{"formula": "B2 CoGa", "case": "at 6 GPa", "xc": "PET-OMAD-S (machine-learned potential)", "bulk modulus B [GPa]": 210}
{"formula": "Zr4CN", "sg": "I-4m2", "xc": "DFT-PBEsol", "bulk modulus B [GPa]": 159}
{"formula": "monoclinic AgCuGa2TeS3", "sg": "Cm, No. 8", "xc": "DFT-PBEsol", "bulk modulus B [GPa]": 69}
{"formula": "trigonal CGe3Si8", "sg": "P3m1, No. 156", "xc": "DFT-PBEsol", "bulk modulus B [GPa]": 92}
{"formula": "trigonal TiWSeTe3", "sg": "P3m1, No. 156", "xc": "rVV10", "bulk modulus B [GPa]": 37}
{"formula": "monoclinic In5P3As2", "sg": "C2, No. 5", "xc": "MACE-MPA-0 (machine-learned potential)", "bulk modulus B [GPa]": 63}
{"formula": "cubic NaAg2AlF6", "sg": "Fm-3m, No. 225", "xc": "PET-MAD-S 1.6 (machine-learned potential)", "bulk modulus B [GPa]": 70}
{"formula": "MgZn4Te2Se3", "sg": "Cm", "xc": "DFT-PBEsol", "bulk modulus B [GPa]": 54}
{"formula": "rhombohedral H4SnNBr3", "sg": "R3, No. 146", "xc": "DFT-PBEsol", "bulk modulus B [GPa]": 15}
{"formula": "SnPtO4", "sg": "P2/m", "xc": "MACE-MPA-0 (machine-learned potential)", "remark": "doubtful", "bulk modulus B [GPa]": 174}
{"formula": "tetragonal Ba2Sc2P2N", "sg": "I4/mmm, No. 139", "xc": "SevenNet-l3i5 (machine-learned potential)", "bulk modulus B [GPa]": 28}
{"formula": "Rh2Ir", "sg": "Immm", "xc": "DFT-PBEsol", "bulk modulus B [GPa]": 330}
{"formula": "trigonal Ba2H2O2ClBr", "sg": "P3m1, No. 156", "xc": "SevenNet-0 (machine-learned potential)", "bulk modulus B [GPa]": 24}
{"formula": "tetragonal YMoGa", "sg": "P4/nmm, No. 129", "xc": "DFT-HSE06", "bulk modulus B [GPa]": 108}
{"formula": "orthorhombic VHf2NbC4", "sg": "Cmmm, No. 65", "xc": "PET-MAD-S 1.6 (machine-learned potential)", "bulk modulus B [GPa]": 243}
{"formula": "rhombohedral Ca2Au3Si", "sg": "R-3m, No. 166", "xc": "MACE-MPA-0 (machine-learned potential)", "bulk modulus B [GPa]": 73}